DFT results

At the DFT (LDA) level, Sr2PtAl2Ga (space group P-6m2, hexagonal) shows a volume of 24 Å³ per atom. According to hybrid DFT (HSE06), CdHfN2 (space group R-3m) (+1.6% biaxial strain in the (0001) plane) has a volume of 13 Å³ per atom. At the WC level, K2HgSiS4 (space group I-42m, tetragonal) shows an energy of formation of -0.8 eV per atom. At the HISS+SOC level, C15b Laves phase MgCu4Sn shows a theoretical band gap of 0.0 eV. At the hybrid DFT (HSE06) level, Ba4AsBr5 (space group Immm, orthorhombic) shows a volume of 41 Å³ per atom. According to LDA (VWN), B2 rhodium aluminide (space group Pm-3m, cubic) (+1% uniaxial strain along [110]) has a density of states within about 0.2 eV of the Fermi level of 0.319 states/eV per atom and a mean Fermi velocity of 5.158 10⁵ m/s. According to DFT (PBEsol), Cs2CaH4 (space group I4/mmm, tetragonal) has a volume of 22 Å³ per atom. According to PBEsol+DMFT, L12 AuNi3 (on the lattice of AuCu3) has a theoretical band gap of 0.0 eV. At the SCAN level, CsLaTe2 (space group R3m) (remark: doubtful: it includes the strain energy of another functional's geometry) shows an energy of formation of -1.7 eV per atom. According to DFT (r2SCAN), Mo2Pd5Ir (space group Amm2, orthorhombic) has a volume of 15 Å³ per atom. At the MACE-MPA-0 (machine-learned potential) level, RuGa2 (space group Fddd, orthorhombic) shows a volume of 14 Å³ per atom. At the PET-OMAD-S+D3(BJ) (machine-learned potential) level, Ga2AlNP2 (space group I-4m2, tetragonal) (-3% uniaxial strain along [001]) shows an energy relative to the unstrained cell of 4.192 meV/atom and a uniaxial stress, positive in tension of -2.736 GPa. According to PET-OMat-S (machine-learned potential), LaAu5Zn (space group I-4m2, tetragonal) has a lowest optical phonon at the zone centre (negative if imaginary) of 26.40 cm⁻¹. At the MACE-MPA-0 (machine-learned potential) level, Li2GaAlSe4 (space group I-42m, tetragonal) shows an elastic constant C44 of 20.64 GPa, a Poisson's ratio (Hill average) of 0.278, a longitudinal speed of sound in a polycrystal of 4.031 km/s, a transverse speed of sound in a polycrystal of 2.236 km/s and an elastic Debye temperature of 258.3 K. At the BLYP level, TaCuGe (space group P4/nmm, tetragonal) shows a density of states within about 0.2 eV of the Fermi level of 0.210 states/eV per atom. According to DFT (r2SCAN), MgSO4 (space group Pmn21) has a density of 3.148 g/cm³, a mean distance to the nearest neighbour of 1.566 Å, a lattice constant a of 5.883 Å, a lattice constant b of 4.686 Å, a lattice constant c of 4.606 Å and a shortest distance from Mg to another atom of 2.049 Å. In experiments on MgSO4 (orthorhombic), the density is 2.93 g/cm³ (observed density). According to DFT (PBEsol), W2VC2Si (space group Amm2, orthorhombic) has a lowest optical phonon at the zone centre (negative if imaginary) of 102.5 cm⁻¹. At the DFT (r2SCAN) level, Au3Pd (space group Pmm2) shows a density of 17.16 g/cm³, a mean distance to the nearest neighbour of 2.830 Å, a lattice constant a of 2.889 Å, a lattice constant b of 4.769 Å, a lattice constant c of 4.898 Å and a mean distance from the Pd site to its 12 nearest neighbours of 2.877 Å. At the BEEF-vdW level, ZnPbSn2P3Sb (space group P1, triclinic) shows an energy of formation of 0.0 eV per atom. At the DFT (PBEsol) level, Ta2Nb2Co (space group I4/mmm, tetragonal) (remark: doubtful: it relaxed to a cell whose proportions differ from the given one's by over 8%) shows a volume of 16 Å³ per atom. At the DFT (PBEsol) level, CrB-type CaSi (space group Cmcm) (-1% uniaxial strain along [100]) shows a density of states within about 0.2 eV of the Fermi level of 0.481 states/eV per atom, a mean Fermi velocity of 3.779 10⁵ m/s, a Drude plasma energy (mean over directions) of 3.091 eV, a resistivity times mean free path, ρλ (mean over directions) of 23.69 10⁻¹⁶ Ω m², an energy relative to the unstrained cell of 0.590 meV/atom and a uniaxial stress, positive in tension of -0.828 GPa. At the DFT (PBEsol) level, Tl2SCl6 (space group Fm-3m, cubic) shows a volume of 25 Å³ per atom. At the hybrid DFT (HSE06) level, Au3Ge (space group Pm-3m, cubic) shows a lowest optical phonon at the zone centre (negative if imaginary) of 45.27 cm⁻¹. According to DFT (r2SCAN), Be2Al2Si2P5N (space group P1, triclinic) (-1.2% uniaxial strain along [100]) (remark: without LO-TO splitting) has a top optical phonon of 679 cm⁻¹. At the PBEsol+SOC level, Ti2PdAl3 (space group R-3m, rhombohedral) shows a net moment of 0.3 μB per atom. At the SevenNet-0 (machine-learned potential) level, D1a MoNi4 (-1.5% biaxial strain in the (001) plane) shows an energy relative to the unstrained cell of 2.545 meV/atom and a mean in-plane stress, positive in tension of -2.438 GPa. At the hybrid DFT (HSE06) level, Mg6Bi2N (space group Fm-3m, cubic) shows an energy of formation of -0.3 eV per atom. At the DFT (PBEsol) level, Ti3Zn2Ga (space group P4/mmm, tetragonal) (-0.75% biaxial strain in the (001) plane) shows a volume of 15 Å³ per atom. According to DFT (r2SCAN), TaNbCo2SiGe (space group I-4) (remark: doubtful) has a mean electron mass of 0.27 electron masses. At the optB86b-vdW level, Ir2ZnGa (space group P4/mmm, tetragonal) shows a volume of 14 Å³ per atom. At the HISS level, Na2Ga2OSe3 (space group C2, monoclinic) shows a theoretical band gap of 3.3 eV. According to hybrid DFT (HSE06), CuPdAs (space group F-43m, cubic) has a theoretical band gap of 0.0 eV.